| Compound | System | Theory | Remark | Free-surface segregation energy from a substitutional site in bulk Rh (negative if bound) (solute on the AlN fracture surface) [eV] |
|---|---|---|---|---|
| ruthenium segregated at the Rh(111)∥N-terminated wz-AlN(000-1) coincidence interface | one solute atom per 0.75 nm², matched at 4:3 surface cells, rotated by 30°, AlN strained by -0.1% and -0.1% | r²SCAN | not checked against measurements; an idealized interface, with no sites tried inside the AlN; includes a transfer of charge that parted faces wouldn't have | 0.48 |